{"compound": "α-cristobalite SiO2(101) with 4.9 single silanols per nm²", "system": "reaction O-SiH2(NEt2)* + NH2 → O-SiH2(NEtCHMe)* + NH3 (hydrogen abstraction by a radical; following O-H* + SiH2(NEt2)2 → O-SiH2(NEt2)* + HNEt2; the grafted Si is bonded to one O of the surface), 1.63 nm² cell", "method": "rev-vdW-DF2//r2SCAN+rVV10", "remark": "not checked against measurements; depends by tenths of an eV on whether the radical is hydrogen-bonded; depends on whether the radical takes a hydrogen bond", "activation barrier (from the adsorbed state) [eV]": 0.17}